DFT results

amorphous InGaZnO4 of low density (4.75 g/cm³), In atom (neighbours O at 2.04, 2.07, 2.14, 2.16 and 2.23 Å; nearest metal Ga at 2.98 Å), defect-free, quenched sample 8 by LAK ΔSCF on r2SCAN geometries (remark: not checked against measurements; a learned potential made the glass) → ΔBE(In 3d) relative to the In mean in the defect-free film -0.14 eV